GGA-PBEsol run on TiMoSiC₃ (P3m1), N replacing C (site 1 of 6), 1 in 18 finished: mean density of states in a window of roughly ±0.4 eV centred on EF = 0.370 states/eV per atom
r²SCAN-L run on Sc₃RhAl₃Si₂ (P6̄2m) finished: mean density of states in a window of roughly ±0.4 eV centred on EF = 0.354 states/eV per atom
r²SCAN+SOC run on Mg5AgZn2 (I4/mcm), Cd substituting for Zn, 25% Cd finished: mean density of states in a window of roughly ±0.4 eV centred on EF = 0.305 states/eV per atom
GGA-PBEsol run on HfNbCN (P4mm), P replacing N (site 1 of 4), 12.5% P finished: mean density of states in a window of roughly ±0.4 eV centred on EF = 0.343 states/eV per atom
optB88-vdW run on TaMoS₃Se (P1), W replacing Mo (next to 3 S and 3 Se), 1 in 4 finished: mean density of states in a window of roughly ±0.4 eV centred on EF = 0.517 states/eV per atom
EV93 run on CsYbCoS₃ (Cmcm) (remark: 4f moments left out) finished: mean density of states in a window of roughly ±0.4 eV centred on EF = 0.573 states/eV per atom, near-EF spin polarization = -5.12 %, maximum spin magnetic moment on a single atom = 0.877 μ_B
r²SCAN+SOC run on MgRh4ZnGa2 (P4/mmm), neutral Ga vacancy (site 2 of 2), 32-atom cell finished: mean density of states in a window of roughly ±0.4 eV centred on EF = 0.440 states/eV per atom
LDA run on Zr₄AlN₂ (Cmcm), O replacing N, 1 in 8 finished: mean density of states in a window of roughly ±0.4 eV centred on EF = 0.434 states/eV per atom
GGA-PBEsol run on Y₄Ni₂SnGe₄ (P1̄), As replacing Ge (8-fold site), 1 in 12 finished: mean density of states in a window of roughly ±0.4 eV centred on EF = 0.464 states/eV per atom
GGA-PBEsol run on Sr₃Fe₂CoO₉ (P3̄m1), K replacing Sr (site 2 of 2), 1 in 9 finished: mean density of states in a window of roughly ±0.4 eV centred on EF = 0.333 states/eV per atom, near-EF spin polarization = -51.47 %, total magnetic moment per cell = 28.09 μ_B, maximum spin magnetic moment on a single atom = 2.503 μ_B
r²SCAN+rVV10 run on Pt₇Ni (Fm3̄m), Ag replacing Ni, 1 in 4 finished: mean density of states in a window of roughly ±0.4 eV centred on EF = 1.191 states/eV per atom, near-EF spin polarization = -21.58 %, total magnetic moment per cell = 7.749 μ_B, maximum spin magnetic moment on a single atom = 1.142 μ_B
BEEF-vdW run on Ni₇Ag₂ (P3̄1m) finished: mean density of states in a window of roughly ±0.4 eV centred on EF = 1.453 states/eV per atom, near-EF spin polarization = -66.66 %, maximum spin magnetic moment on a single atom = 0.618 μ_B